{"compound": "PtCoSi4", "space_group": "P4/mmm", "method": "RPA@r2SCAN", "remark": "doubtful: the cell and its end members may not have kept one structure", "energy of mixing from CoSi2 and PtSi2 in the Fm-3m structure [meV/atom]": -19.02}